[r²SCAN+rVV10] one Cd atom on free-standing monolayer 1T-HfSe2 with one Se vacancy in the upper face, where it lands from below (remark: this method missed its lab check): height relative to the layer mid-plane (negative below) = -4.36 Å
[r²SCAN on HSE06 geometries] rutile TiO2, point defect Tc_Ti, charge -1, spin 1, about D2h symmetry, nucleus: Ti with 6 O at 1.92 to 1.98 Å, 3.6 Å from the atom with the most spin, mean of 4 alike (remark: hardly checked against measurements for such a metal; the orbital term is left out, and may be large; in a test radical the isotropic part was over 25% off the all-electron value): dipolar hyperfine constant T for ⁴⁷Ti (A∥ = a_iso + 2T) = 0.10 MHz
[r²SCAN+rVV10] polar o-phase (Pca21) Hf0.5Zr0.5O2 (111) film with 6 layers of metal ions and vacuum on both sides, polar axis c, Hf and Zr in alternate planes, 1×2 cell, with 2 × (OH⁻ added on the positive face and H⁺ added on the negative face), doped with 1 Si for Hf per 91 Å² cell, dopants in the outermost cation layer at the polarization's positive face (remark: not checked against measurements; includes a lasting rearrangement of the host): ⟨ECoN⟩ of Si = 4.0, mean distance from Si to its bonded neighbours = 1.652 Å, mean Si Bader charge = 3.20 e, average change in the vectors between bonded atoms far from any dopant = 0.01 Å
[r²SCAN on HSE06 geometries] θ-Al2O3 [C2/m], (F_O + H_i) complex, charge -1, spin 1/2, on the O site with 3 Al at a mean 1.83 Å, about C1 symmetry, nucleus: Al with 4 O at 1.78 to 1.83 Å, 2.61 Å from the atom with the most spin (remark: this charge is never the stable one): aluminum-27 nuclear quadrupole coupling eQV_zz/h = 3.75 MHz, Voronoi spin population of the atom = 0.178 electrons
[r²SCAN ΔSCF] GaP, (Cd_Ga + S_P) complex, charge 0, atom: Cd with 3 P at 2.48 Å and 1 S at 2.61 Å, part of the defect (remark: such values missed their lab check, which had only other elements; one k-point can split like atoms by about 0.3 eV): Cd 3d core-level binding energy shift relative to substitutional Cd on the Ga site in charge state -1 = 0.59 eV, initial-state component of the Cd 3d XPS chemical shift, referenced to cadmium substituting for gallium in the -1 charge state = 0.48 eV, final-state component of the Cd 3d CLS (vs. Cd_Ga with q = -1) = 0.11 eV
[binary-encounter-Bethe (BEB) theory on G0W0 levels//ωB97X-D3(BJ)] gaseous Al(CF3)2, name: bis(trifluoromethyl)aluminium (remark: not checked against measurements): electron energy E_max at peak ionization cross section = 106 eV
[r²SCAN molecular dynamics] initially bare Ru(10-10), then modified (added O: 17.4 per nm²), recoil ejection of O from the surface, kick along the outward normal to the O atom, which has 2 O-Ru bonds to the surface and is outermost, 0.92 nm² cell at 0 K (remark: this method missed its lab check on differences between elements' cohesive energies; from the kinematics of one elastic head-on hit from behind, so not a sputtering threshold): lowest helium ion kinetic energy that can impart the threshold recoil = 10.3 eV, lowest neon ion kinetic energy that can impart the threshold recoil = 6.66 eV, lowest argon ion kinetic energy that can impart the threshold recoil = 8.05 eV, lowest krypton ion kinetic energy that can impart the threshold recoil = 12.2 eV, lowest xenon ion kinetic energy that can impart the threshold recoil = 17.0 eV, incident e⁻ energy at the onset of ejection by direct momentum transfer = 45.9 keV
[RPBE ΔSCF on r²SCAN+rVV10 geometries] bare, unpassivated (100) TiN, surface Ti atom (bonded to 5 N, and to Si of the adsorbate; 0.1 Å below the adsorbate-free surface's top heavy atom) beside intact adsorbed SiCl2, 0.86 nm⁻² coverage (remark: its lab check passed, but had no case like this; its calibration, in a metal, may not carry over): Ti 2p3/2 core-level binding energy relative to EF (calibrated against one experimental peak) = 454.61 eV
[TASK] S-on-O substitution near the interface between an amorphous HfO2 overlayer and a MoS2 monolayer, interface 2, depth 5.5 Å into a-HfO2, 3 hafnium neighbors (remark: one site in one model; not converged with the cell's size; its depth differs with its charge; the same calculation in HSE06 missed its lab check): effective correlation energy U_eff at charge state +3 = -1.13 eV, effective correlation energy U_eff at charge state +2 = 1.85 eV, effective correlation energy U_eff at charge state +1 = -1.53 eV
[LAK on r²SCAN geometries] amorphous In2O3, In atom (bonded to 6 O; 3.62 Å from the defect) at interstitial H (charge -1; as a hydroxyl; nearest metals In at 2.6 Å, In at 2.7 Å, In at 2.7 Å, In at 2.7 Å and In at 2.9 Å) (remark: such values missed their lab check, which had only other elements; a learned potential made the glass; it may ionize in a larger cell; metals trap two of the electrons, and in HSE06 such forms are almost never as stable as charge +1): indium-115 quadrupolar coupling C_Q = -317 MHz
[ωB97X-D3(BJ)] gas-phase abstraction Sc(Me-amd)Cp2 + CH3 → Sc(CH3NC(CH2)NCH3)Cp2 + CH4, Me-amd: N,N'-dimethylacetamidinate: Hirshfeld charge q(Sc) in the first product = 0.42 e, length of the newly formed C–H bond in the second product = 1.10 Å, C–H Mayer bond order in the second product (new bond) = 1.00, Hirshfeld charge on C in the second product = -0.17 e
[rev-vdW-DF2] H* on Si-terminated Mo3Si(110) pre-covered with 14.8 H nm⁻², lateral cell area: 1.35 nm²: d_min(H–Si), adsorbate H to surface Si = 1.50 Å